Simulation summary

r2SCAN run on Co interstitial in a-Al2SiO5, total cell charge -1, mean over cells of the lowest-energy site (remark: this method missed its lab check; a learned potential made the glass) finished: minimum interatomic distance to Co = 2.09 Å
r2SCAN run on Co interstitial in a-As2Se3, total cell charge 0, mean over cells of the lowest-energy site (remark: this method missed its lab check; a learned potential made the glass; the guest binds to a flaw of the glass in some cells) finished: minimum interatomic distance to Co = 2.32 Å
r2SCAN run on densified glassy SiO2 with a single Co interstitial, total cell charge +3, mean over cells of the lowest-energy site (remark: this method missed its lab check; the glass is a bond-switching model; charge or spin leaves the guest in some cells) finished: minimum interatomic distance to Co = 1.89 Å
r2SCAN run on Co interstitial in a-Y2Si2O7, total cell charge +2, mean over cells of the lowest-energy site (remark: this method missed its lab check; a learned potential made the glass) finished: minimum interatomic distance to Co = 1.95 Å